Calculated properties

Rb2KInF6 [P21/c], holes by r²SCAN + spin-orbit coupling (remark: The holes are so heavy that they may hop rather than move in bands, which the calculation assumes) -> 900 K Seebeck coefficient when doped to 1e+18 carriers per cubic centimeter 899 μV/K, 900 K Seebeck coefficient when doped to 1e+19 carriers per cubic centimeter 700 μV/K, 900 K Seebeck coefficient when doped to 1e+20 carriers per cubic centimeter 502 μV/K, 900 K Seebeck coefficient when doped to 1e+21 carriers per cubic centimeter 302 μV/K
KAuF6 [R-3m], holes by HSE06 + spin-orbit coupling (remark: The holes are so heavy that they may hop rather than move in bands, which the calculation assumes) -> 900 K Seebeck coefficient when doped to 1e+18 carriers per cubic centimeter 845 μV/K, 900 K Seebeck coefficient when doped to 1e+19 carriers per cubic centimeter 647 μV/K, 900 K Seebeck coefficient when doped to 1e+20 carriers per cubic centimeter 448 μV/K, 900 K Seebeck coefficient when doped to 1e+21 carriers per cubic centimeter 246 μV/K
FeAsSe [P21/c], electrons in the conduction band by r²SCAN + spin-orbit coupling (remark: The undoped crystal's own electrons and holes change the coefficient by 10 μV/K or more up to 10¹⁹ per cm³ at 600 K and up to 10²⁰ at 900 K, and the second set's often at heavier doping and lower temperature too. Those values hang on the gap, and on giving electrons and holes the same relaxation time. r2SCAN usually makes a gap too narrow) -> 900 K Seebeck coefficient when doped to 1e+18 carriers per cubic centimeter -96 μV/K, 900 K Seebeck coefficient when doped to 1e+19 carriers per cubic centimeter -148 μV/K, 900 K Seebeck coefficient when doped to 1e+20 carriers per cubic centimeter -352 μV/K, 900 K Seebeck coefficient when doped to 1e+21 carriers per cubic centimeter -233 μV/K
HfTi2O6 [C2/m], electrons in the conduction band by r²SCAN + spin-orbit coupling -> 900 K Seebeck coefficient when doped to 1e+18 carriers per cubic centimeter -761 μV/K, 900 K Seebeck coefficient when doped to 1e+19 carriers per cubic centimeter -563 μV/K, 900 K Seebeck coefficient when doped to 1e+20 carriers per cubic centimeter -366 μV/K, 900 K Seebeck coefficient when doped to 1e+21 carriers per cubic centimeter -181 μV/K
Ag2SnTeS2 [Cmc21], electrons in the conduction band by r²SCAN + spin-orbit coupling (remark: The undoped crystal's own electrons and holes change the coefficient by 10 μV/K or more up to 10¹⁸ per cm³ at 900 K, and the second set's often at heavier doping and lower temperature too. Those values hang on the gap, and on giving electrons and holes the same relaxation time. r2SCAN usually makes a gap too narrow. HSE06 gives these bands a gap of 1.06 eV) -> 900 K Seebeck coefficient when doped to 1e+18 carriers per cubic centimeter -243 μV/K, 900 K Seebeck coefficient when doped to 1e+19 carriers per cubic centimeter -198 μV/K, 900 K Seebeck coefficient when doped to 1e+20 carriers per cubic centimeter -100 μV/K
BiSbF8 [P21/m], holes by HSE06 + spin-orbit coupling -> 900 K Seebeck coefficient when doped to 1e+18 carriers per cubic centimeter 793 μV/K, 900 K Seebeck coefficient when doped to 1e+19 carriers per cubic centimeter 595 μV/K, 900 K Seebeck coefficient when doped to 1e+20 carriers per cubic centimeter 396 μV/K, 900 K Seebeck coefficient when doped to 1e+21 carriers per cubic centimeter 196 μV/K
Bi2Si3O9 [P63/m], holes by r²SCAN + spin-orbit coupling -> 900 K Seebeck coefficient when doped to 1e+18 carriers per cubic centimeter 728 μV/K, 900 K Seebeck coefficient when doped to 1e+19 carriers per cubic centimeter 530 μV/K, 900 K Seebeck coefficient when doped to 1e+20 carriers per cubic centimeter 333 μV/K, 900 K Seebeck coefficient when doped to 1e+21 carriers per cubic centimeter 144 μV/K
RbCu3S2 [C2/m], electrons by r²SCAN + spin-orbit coupling (remark: The undoped crystal's own electrons and holes change the coefficient by 10 μV/K or more up to 10¹⁸ per cm³ at 900 K, and the second set's often at heavier doping and lower temperature too. Those values hang on the gap, and on giving electrons and holes the same relaxation time. r2SCAN usually makes a gap too narrow. HSE06 gives these bands a gap of 1.54 eV) -> 900 K Seebeck coefficient when doped to 1e+18 carriers per cubic centimeter -357 μV/K, 900 K Seebeck coefficient when doped to 1e+19 carriers per cubic centimeter -297 μV/K, 900 K Seebeck coefficient when doped to 1e+20 carriers per cubic centimeter -137 μV/K
Li2TiF6 [P42/mnm], electrons by HSE06 + spin-orbit coupling (remark: The electrons are so heavy that they may hop rather than move in bands, which the calculation assumes) -> 900 K Seebeck coefficient when doped to 1e+18 carriers per cubic centimeter -946 μV/K, 900 K Seebeck coefficient when doped to 1e+19 carriers per cubic centimeter -748 μV/K, 900 K Seebeck coefficient when doped to 1e+20 carriers per cubic centimeter -549 μV/K, 900 K Seebeck coefficient when doped to 1e+21 carriers per cubic centimeter -350 μV/K
SrLaAgTe2S [Cmcm], holes by HSE06 + spin-orbit coupling -> 900 K Seebeck coefficient when doped to 1e+18 carriers per cubic centimeter 613 μV/K, 900 K Seebeck coefficient when doped to 1e+19 carriers per cubic centimeter 416 μV/K, 900 K Seebeck coefficient when doped to 1e+20 carriers per cubic centimeter 231 μV/K, 900 K Seebeck coefficient when doped to 1e+21 carriers per cubic centimeter 92 μV/K
BaSr2As2 [P-3m1], holes by r²SCAN + spin-orbit coupling -> 900 K Seebeck coefficient when doped to 1e+18 carriers per cubic centimeter 814 μV/K, 900 K Seebeck coefficient when doped to 1e+19 carriers per cubic centimeter 618 μV/K, 900 K Seebeck coefficient when doped to 1e+20 carriers per cubic centimeter 419 μV/K, 900 K Seebeck coefficient when doped to 1e+21 carriers per cubic centimeter 220 μV/K
AlSb [P42/mnm], electrons by HSE06 + spin-orbit coupling -> 900 K Seebeck coefficient when doped to 1e+18 carriers per cubic centimeter -558 μV/K, 900 K Seebeck coefficient when doped to 1e+19 carriers per cubic centimeter -365 μV/K, 900 K Seebeck coefficient when doped to 1e+20 carriers per cubic centimeter -198 μV/K, 900 K Seebeck coefficient when doped to 1e+21 carriers per cubic centimeter -109 μV/K